{"compound": "La2RuIrC4", "space_group": "Pc", "method": "r²SCAN", "net magnetization [μB per atom]": 0.00}
{"compound": "NaLiTe", "space_group": "Pnma", "method": "HSE06", "calculated E_g (direct) [eV]": 3.23}
{"compound": "NaCr2O4", "space_group": "Pnma", "method": "HSE06", "HSE06 band gap [eV]": 0.21}
{"compound": "SCl4", "space_group": "P3m1", "method": "rev-vdW-DF2", "mean atomic volume [Å³/atom]": 38.5}
{"compound": "Na3AgS2", "space_group": "Ibam", "system": "gap: HSE06, wavelength: 2000, thickness: 500", "method": "an independent-particle absorption spectrum (r2SCAN+rVV10, shifted to HSE06's gap)", "remark": "on HSE06's gap", "linear absorption coefficient at a wavelength of 2000 nm [per μm]": 0.00, "theoretical maximum solar cell efficiency for a film 500 nm thick [%]": 0.3, "Abbe number": 15.3}
{"compound": "TlLu(SeO3)2", "space_group": "#164", "method": "HSE06", "calculated E_g (direct) [eV]": 5.02}
{"compound": "α-Al2O3", "space_group": "R-3c", "method": "an optimally tuned hybrid", "calculated band gap E_g [eV]": 9.85, "measured": "band gap 9.0 eV (sapphire)"}
{"compound": "Ra2LaBiO6", "space_group": "R-3", "method": "r²SCAN", "net magnetization [μB per atom]": 0.00}
{"compound": "HfW2B6", "space_group": "#194", "method": "r²SCAN", "net magnetization [μB per atom]": 0.00}
{"compound": "ordered TiI1.5Cl1.5", "space_group": "#8", "method": "r2SCAN+U", "remark": "the magnetic order is undecided", "maximum local magnetic moment [Bohr magnetons]": 0.87, "magnetic polarization J [T]": 0.09, "energy advantage of parallel spin alignment over the best alternative arrangement [meV per magnetic atom]": 0.0}
{"compound": "Li2MnVF6", "space_group": "#146", "method": "HSE06", "HSE06 band gap [eV]": 3.94}
{"compound": "Rb3GdF6", "space_group": "#164", "method": "r2SCAN+rVV10", "formation energy [eV atom⁻¹]": -3.54}
{"compound": "3R-MoSe2", "method": "r2SCAN+D4", "mean atomic volume [Å³/atom]": 20.8}
{"compound": "CsAgCl2", "space_group": "#205", "method": "r²SCAN", "modulus of elasticity in shear [GPa]": 2, "Young's modulus of elasticity [GPa]": 5}
{"compound": "NaRhGe", "space_group": "Pnma", "method": "r²SCAN", "net magnetization [μB per atom]": 0.00}
{"compound": "Eu2BS3Br", "space_group": "#9", "method": "r2SCAN+rVV10", "maximum local magnetic moment [Bohr magnetons]": 6.84, "magnetic polarization J [T]": 0.97, "energy advantage of parallel spin alignment over the best alternative arrangement [meV per magnetic atom]": 8}